{"compound": "model SiOCH: methylated a-SiO2, 2.8 Si-CH3 nm⁻², 1.4 OH nm⁻²", "system": "reaction O-H* + IMe → O* and (IMe·H)* (IMe = 1,3-dimethylimidazol-2-ylidene), simulation cell cross-section 1.45 nm²", "method": "ωB97M-V//r2SCAN+rVV10 with a CCSD(T) cluster correction", "remark": "not checked against measurements; one patch of a glass that a learned potential made; the slab may have a lower form", "adsorbed-product state energy with respect to the isolated reactants [eV]": -1.33}
{"compound": "amorphous InGaZnO4 (cooled at 270 K/ps)", "system": "O atom (bonded to 1 In, 1 Ga and 1 Zn; 2.11 Å from the defect) at interstitial H (charge +1; as a hydroxyl; nearest metals Ga at 2.4 Å, Zn at 2.4 Å, Zn at 2.6 Å, Zn at 2.9 Å and Zn at 3.2 Å)", "method": "LAK on r2SCAN geometries", "remark": "such values missed their lab check; a learned potential made the glass", "C_Q (e²qQ/h) of ¹⁷O [MHz]": -3.66}
{"compound": "amorphous HfO2 with 6.7×10¹⁴ OH/cm²", "system": "HfI4 adsorbed on a full inhibitor layer of butanethiol (bound by BuSH + OH* → C4H9S* + H2O; 3.3 per nm²), simulation cell cross-section 1.19 nm²", "method": "transition-state theory on rev-vdW-DF2//r2SCAN+rVV10", "remark": "not checked against measurements; one patch of a glass that a learned potential made; with estimated vibrations", "Arrhenius activation energy for molecular desorption (250 °C) [eV]": 0.97, "common logarithm of k_des in s⁻¹ for the molecularly adsorbed species leaving intact at 150 °C": 7.3, "common logarithm of k_des in s⁻¹ for the molecularly adsorbed species leaving intact at 250 °C": 9.5, "common logarithm of k_des in s⁻¹ for the molecularly adsorbed species leaving intact at 350 °C": 11.0}
{"compound": "bare Ru(0001)", "system": "Cl atom (in Cl3Mo; bonded to Mo, and to 2 Ru of the surface) of the adsorbed product of the step MoCl4* → MoCl3* + Cl* (earlier: MoCl5 dissociates at its bond to Cl), coverage 0.99 per nm²", "method": "PBEsol ΔSCF on r2SCAN+rVV10 geometries", "remark": "not checked against measurements; the product may have lower forms", "BE(Cl 2p3/2) + Φ(adsorbate-free surface) − BE(Cl 2p3/2, Cl bonded to H in HCl gas) [eV]": -3.40}